First-principles data

Crystal  Case  Theory  Remark  Result
the fcc Ir(111) / 7 atomic planes of N-terminated rock-salt TaN(111) / fcc Ir(111) junction  listed from the bottom up, matched at 4:3:4 surface cells, strained by up to 0.7%, each crystal's close-packed rows turned from the last one's by 30° then 30°, the two leads twinned  GGA-PBEsol  the same calculation in r2SCAN missed its lab check; an idealized interface; a lower structure may exist  W$_{ad}$ between the TaN and the upper Ir 1.70 J/m2
B2 adsorbed on Si-terminated IrSi(011) (axes b < a < c)  -  RPBE//rev-vdW-DF2  the same calculation in rev-vdW-DF2 missed its lab check  E$_{f}$ (vs. BH$_{3}$(g), H$_{2}$(g)) -0.85 eV
formation of [Ni(H$_{3}$SiO$_{4}$)(H$_{2}$O)$_{5}$]⁺ from [Ni(H$_{2}$O)$_{6}$]²⁺ and H$_{3}$SiO$_{4}$⁻ with release of H$_{2}$O in aqueous solution  ligand, in any protonation state: silicate  r2SCAN-D4/SMD//B3LYP-D4 with no outer waters  the same calculation in ωB97M-V/SMD missed its lab check; the method's mean absolute error on like measurements is 8.8 log units  common logarithm of the equilibrium binding constant at 25 °C 11.1
P in place of one Si atom in the top plane of the Si/Ti-terminated C54-TiSi2(131) surface  indexed with a < b < c  r2SCAN+rVV10 on rescaled rev-vdW-DF2 geometries  the same calculation in rev-vdW-DF2 missed its lab check on pure metals  reaction energy of P-for-Si substitution by PH$_{3}$ gas, with 3/2 H$_{2}$(g) and solid Si as by-products -1.11 eV; segregation energy relative to the equivalent site 4.6 Å below the surface (negative if this site is favored) -0.47 eV
amorphous HfO2 with 6.7 OH per nm²  reaction C3H9Si* + H2 → C3H10Si + H* at a full inhibitor layer of (dimethylamino)trimethylsilane (bound by SiMe3(NMe2) + H* → SiC3H9* + C2H7N; 2.5 per nm²), 1.19 nm² cell  ωB97M-V//r2SCAN+rVV10  r2SCAN+rVV10 missed its lab check on layers' densities and losses; one patch of a glass that a learned potential made  barrier height measured from the adsorbed state 2.45 eV; ΔE$_{TS}$ (vs. separated reactants) 2.30 eV; reaction energy to the adsorbed products, relative to the separated reactants 0.76 eV; reaction energy to the fully separated products, referenced to the separated reactants 1.34 eV; desorption energy of the gaseous by-product 0.58 eV
reaction Mo((CH3)3CN)2(N(CH3)2)2(g) + 6 AlH3(N(CH3)3)(g) → Mo(s) + 6 AlH2(N(CH3)2)(g) + 4 N(CH3)3(g) + 3 C2H6(g)  -  optB88-vdW//rev-vdW-DF2  this method missed its lab check, putting depositions too far uphill  electronic energy of reaction 1.06 eV; reaction Gibbs energy at 200 °C with all gaseous species at partial pressures of 1 bar -3.47 eV; reaction Gibbs energy at 300 °C with all gaseous species at partial pressures of 1 bar -4.40 eV; reaction Gibbs energy at 400 °C with all gaseous species at partial pressures of 1 bar -5.32 eV
dehydrated a-SiO$_{2}$ (strained, exposed Si sites, 1.4 free OH nm⁻²)  Hf atom (in Cl3Hf; bonded to 3 Cl, and to O of the surface) of the adsorbed product of the step O-H* + HfCl4 → O-HfCl3* + HCl, surface coverage 0.69 nm⁻²  r2SCAN+rVV10  one small patch, and a learned potential made the glass; the surface is metastable, as it has a lower form; the product may have lower forms  shortest Hf–Cl bond length 2.31 Å; maximum Hf–Cl bond length 2.32 Å; d(Hf–O_surf) 1.90 Å; vertical position with respect to the top non-H surface atom prior to adsorption 0.4 Å
m-Hf$_{0.5}$Zr$_{0.5}$O$_{2}$ (-111) slab in vacuum (P21/c, 6 cation layers)  Hf and Zr in alternate planes, bare, doped with 2 Y for Hf and 1 O vacancy per 44 Å² cell, dopants in the outermost cation layer  one-shot HSE06 on r2SCAN+rVV10 orbitals and geometries  the same calculation in r2SCAN+rVV10 missed its lab check  ΔE$_{seg}$ of Y from the middle of the slab (favorable if < 0) -1.061 eV per Y
gaseous GaFI2  name: fluorodiiodogallium  binary-encounter-Bethe (BEB) theory on Hartree-Fock orbitals with an ωB97M-V threshold  not checked against measurements  ⟨σ$_{ion}$ v⟩ for Maxwellian electrons at kT_e = 2 eV 4.5e-16 m³/s; ⟨σ$_{ion}$ v⟩ for Maxwellian electrons at kT_e = 3 eV 3.7e-15 m³/s; ⟨σ$_{ion}$ v⟩ for Maxwellian electrons at kT_e = 5 eV 2.2e-14 m³/s; ⟨σ$_{ion}$ v⟩ for Maxwellian electrons at kT_e = 10 eV 1e-13 m³/s
reaction Ru(chd)(CO)3* → Ru(cyclo[CH2CHCHCHCHCH])(CO)3* + H* on Ru(0001) precovered with 7.5 H per nm²  1.59 nm² cell, chd: 1,3-cyclohexadiene  rev-vdW-DF2  -  breaking C-H bond distance at the TS 1.46 Å; rigid-slab imaginary frequency at the first-order saddle point, given as a positive number 855 cm^-1; net Bader charge of the adsorbate at the transition state -0.96 e; change in forward activation energy on including zero-point energy -0.23 eV
Si  Ge–vacancy pair (Ge$_{\mathrm{Si}}$–V$_{\mathrm{Si}}$), most stable geometry for each charge state  HSE06  the spin is unsure  minimum principal component of the elastic dipole tensor for q = 0 (positive = expansive) -19.5 eV; intermediate principal elastic dipole component, charge 0 (sign convention: positive = expansive) -19.1 eV; maximum eigenvalue of the elastic dipole tensor P$_{ij}$ for q = 0 (positive = expansive) 1.2 eV
Si–N bond cleavage by aqueous OH⁻ in the silicon nitride cluster model Si(NHSiH$_{3}$)$_{2}$(NH$_{2}$)-NH$_{2}$  3 extra explicit H2O, [etchant] = 1 M, associative pathway  PBE0-D3(BJ)/SMD//B3LYP-D4  this method missed its lab check  ΔG of the reactant complex vs. separated reactants (25 °C) 25.4 kJ mol⁻¹; G$_{rel}$ of the 1st TS (forming Si–O bond, 25 °C, zero at separated reactants) 62.4 kJ mol⁻¹; relative Gibbs energy of intermediate 1 (adduct, 25 °C, separated reactants = 0) 40.4 kJ mol⁻¹; relative Gibbs energy of the adduct INT2 (25 °C, separated reactants as zero) 16.1 kJ mol⁻¹; ΔG(separated reactants → product complex) at 25 °C -40.8 kJ mol⁻¹
Heusler ScAg$_{2}$In  crystal structure from r2SCAN  r2SCAN with spin–orbit coupling  -  ρ₀λ figure of merit in the constant-mean-free-path approximation 15.6 ×10⁻¹⁶ Ω m²
the gas-phase oxygen transfer MoCl4 + N2O → MoOCl4 + N2  -  CCSD(T)//ωB97X-D3(BJ)  the same calculation in ωB97M-V missed its lab check on transition metals' reaction enthalpies  heat of reaction ΔH at 298 K -304.6 kJ mol⁻¹
glassy Ga$_{2}$O$_{3}$  O atom (bonded to 3 Ga at 1.82 to 1.99 Å), defect-free, melt-quenched sample 2  LAK on r2SCAN geometries  such values missed their lab check; a learned potential made the glass  ¹⁷O NMR quadrupolar coupling parameter C_Q 4.65 MHz
2H-WS2 (P63/mmc) with P on 1.56% of the S sites (5.7×10²⁰ cm⁻³)  bulk layered crystal, periodic array of neutral dopants, at the undoped r2SCAN+rVV10 lattice, no spin-orbit coupling  r2SCAN on r2SCAN+rVV10 geometries  not checked against measurements  band velocity at E$_{F}$ normalised to the undoped value after correction for band folding by the dopant array 0.94; unfolded-band spectral weight at k$_{F}$ 81 %; P character of the band at the Fermi surface 5.4 %; host band weight on the substitution site before doping (at the Fermi surface) 0.5 %
bare wurtzite ZnO(10-10)  ligand transfer O* + COCl2 → O-COCl* + Cl*, which hands Cl to a top Zn atom (originally bonded to 3 O), 1.34 nm² cell  r2SCAN+rVV10  -  Bader atomic charge of the reacting zinc atom in the transition-state structure 1.26 e; Bader atomic charge of the reacting oxygen atom in the transition-state structure -1.18 e; Bader atomic charge of the reacting carbon atom in the transition-state structure 1.39 e; Bader atomic charge of the reacting chlorine atom in the transition-state structure -0.15 e
In-Ga-Zn oxide (amorphous, 2:1:1 metal atomic ratio)  O atom (bonded to 1 In, 1 Ga and 1 Zn at 1.85 to 2.23 Å), defect-free, melt-quenched sample 5  LAK on r2SCAN geometries  such values missed their lab check; a learned potential made the glass  ¹⁷O NMR quadrupolar coupling parameter C_Q 3.24 MHz
CH$_{2}$OH* → CH$_{2}$* + OH* step on the Ni/Si-terminated NiSi(010) slab (bulk axes ordered b < a < c)  -  harmonic transition-state theory on RPBE//rev-vdW-DF2  -  log10 k$_{fwd}$ (s⁻¹) at 200 °C 9.4; log10 k$_{fwd}$ (s⁻¹) at 300 °C 10.2; log10 k$_{fwd}$ (s⁻¹) at 400 °C 10.7; log10 of the backward rate constant in site⁻¹ s⁻¹ at 300 °C and unit coverages -3.7
pristine Pt(111)  one impact of a neutral 6.8 eV Xe atom, 30° off normal, 0 K slab, initial line of flight 1.75 and 1.50 Å from two Pt atoms of the top layer, depth z positive into the slab from the outermost host atom  r2SCAN molecular dynamics  one trajectory, not a mean  slab KE at t = 113.5 fs 1.28 eV; slab KE at t = 149.5 fs 1.72 eV; slab KE at t = 209.5 fs 1.37 eV; slab KE at t = 269.5 fs 1.06 eV; slab KE at t = 299.5 fs 1.43 eV; slab KE at t = 359.5 fs 2.11 eV
NiAl(110) with 1.1 Br per nm² on its terrace  etch step *AlBr + *Br → AlBr2(g) (the Al is an adatom, and takes Br from the terrace), 0.92 nm² cell  r2SCAN+rVV10  not checked against measurements; a higher saddle may lie on the way; the open-shell product is less sure  max_(i<j) (E$_{j}$ − E$_{i}$) along the reaction path, including desorption 3.22 eV
Si$_{0.5}$Ge$_{0.5}$(100)-(2×1) with its dimer atoms each bearing one H  etch step (*Ge)(*GeH)(*Si)SiH + H2O(g) → (*Ge)(*GeH)(*Si)Si(OH) + H2(g) (H2O replacing H), site with one Si atom initially bonded to one H (1.49 Å), one Si (2.36 Å) and two Ge (2.40, 2.45 Å), 1.22 nm² surface cell  HSE06-D3(BJ)//r2SCAN+rVV10  r2SCAN+rVV10 missed its lab check on barriers; one random arrangement of the alloy  barrier height measured from the adsorbed state 1.64 eV; apparent activation barrier relative to the separated reactants 1.41 eV; backward barrier from the adsorbed product state 2.00 eV; max_(i<j) (E$_{j}$ − E$_{i}$) along the reaction path, including desorption 1.64 eV
bulk SiGe (F-43m) in which 3.12% of the silicon sites are occupied by indium (impurity density 7.3×10²⁰ cm⁻³)  ordered alloy, neutral dopants in a periodic supercell, undoped r2SCAN lattice parameters, without SOC  HSE06 on r2SCAN geometries  not checked against measurements  E$_{V}$ − E$_{F}$ (undoped host with the same number of holes in jellium) 0.295 eV
gas-phase dissociation GeCl4(py)⁺ (in loosely held pieces) → GeCl3(py)⁺ + Cl  py: pyridine  ωB97M-V//ωB97X-D3(BJ)  not checked against measurements; DFT may falsely share the charge between the ion's pieces  0 K dissociation energy 0.19 eV